When BaMg3 (Pmmm) is calculated with PBEsol, the formation energy from the elements is 0.0 eV atom⁻¹. When Pb2SrCs2Se4 (C2/m) is calculated with PBEsol, the formation energy from the elements is -1.1 eV atom⁻¹. We ran HSE06 on Al2Ni4TiSc (P4/mmm) and found that its formation energy from the elements is -0.7 eV atom⁻¹. We ran PET-OMat-S (machine-learned potential) on ZrNiCu4 (F-43m) and found that its formation energy from the elements is -0.1 eV atom⁻¹. When ordered Mo0.5W0.5Al2 (Cmmm) is calculated with PET-MAD-S 1.6 (machine-learned potential), the formation energy from the elements is -0.1 eV atom⁻¹. We ran PBEsol on NaKN2Cl (C2/m) and found that its formation energy from the elements is -0.8 eV atom⁻¹. We ran LDA on Pt3Ba2 (P-3m1) and found that its formation energy from the elements is -0.5 eV atom⁻¹. We ran PET-OMAD-S (machine-learned potential) on Rb2SrCd2S4 (C2/m) and found that its formation energy from the elements is -1.2 eV atom⁻¹. When MgNaAs (F-43m) is calculated with LDA, the formation energy from the elements is -0.6 eV atom⁻¹. When PtIrW2 (P4/mmm) is calculated with r2SCAN, the formation energy from the elements is -0.2 eV atom⁻¹. We ran PBEsol on ordered Zn0.5Hg0.5Se0.25S0.75 (P1) and found that its formation energy from the elements is -0.4 eV atom⁻¹. We ran r²SCAN-L on Y4C2SbP (P-6m2) and found that its formation energy from the elements is -0.9 eV atom⁻¹. We ran r²SCAN+SOC on ordered Ca2MgSb0.5As0.5Bi (Cm) (remark: doubtful: it includes the strain energy of another functional's geometry) and found that its formation energy from the elements is -1.0 eV atom⁻¹. We ran SevenNet-0 (machine-learned potential) on InScLuF7 (Amm2) and found that its formation energy from the elements is -3.6 eV atom⁻¹. When GaCuCl4 (I-4) is calculated with LDA (remark: doubtful: it relaxed to a cell whose proportions differ from the given one's by over 8%), the formation energy from the elements is -1.1 eV atom⁻¹. We ran MACE-MPA-0 (machine-learned potential) on CuAl5O8 (F-43m) and found that its formation energy from the elements is -2.8 eV atom⁻¹.